crystal & space group & system & method & result \\
\hline
NbW4 & R-3m & (0001) surface, 13.9 Å film & DFT (PBE) & mean nearest-neighbor separation 2.670 angstrom; slab thickness d between the centres of the outermost atoms 12.39 angstrom; shortest interatomic distance 2.517 angstrom \\
Nb2TaN3 & Cm, no. 8 & hafnium on the niobium site (site 1 of 4), 1 of 12 replaced & DFT (PBE) & energy of substitution -0.26 eV \\